Simulation summary

ordered Ag₂Cd₀.₅Hg₀.₅Br₄ (Amm2) by DFT (PBEsol) → median energy of optical excitations 6.589 eV
magnesium telluride (P4₂/mnm), -0.5% uniaxial strain along [100] by TASK → median energy of optical excitations 7.215 eV
ordered PbS₀.₂₅Se₀.₅Te₀.₂₅ (Cmme) by HSE06 hybrid DFT → median energy of optical excitations 2.920 eV
KLa₂NbO₆ (R3) by r2SCAN meta-GGA → median energy of optical excitations 8.433 eV
akimotoite (magnesium metasilicate) (R-3), +1.5% biaxial strain in the (11-20) plane by r2SCAN meta-GGA → median energy of optical excitations 14.08 eV, total energy per atom referenced to zero strain 4.856 meV atom⁻¹, direction-averaged in-plane stress σip (positive for tension) 6.204 GPa
perovskite cadmium titanate (Pnma) by DFT (PBEsol) → median energy of optical excitations 4.672 eV
As₄S₃Se₂ (C2/c) by MGGAC → median energy of optical excitations 4.898 eV
AuTlI4 (C2/m) by r2SCAN meta-GGA → median energy of optical excitations 3.202 eV
NaZrPO5 (C2/c), +2.4% biaxial strain in the (001) plane by HSE06+BSE → median energy of optical excitations 8.857 eV
kesterite-type copper zinc germanium sulfide, -3% uniaxial strain along [110] by TASK → median energy of optical excitations 6.103 eV
Au2CdGeS4 (Pmn21), on the lattice of Ag2CdGeS4 by r2SCAN meta-GGA → median energy of optical excitations 5.148 eV
Mg₂N₃P (Cmc2₁) by N12 → median energy of optical excitations 9.216 eV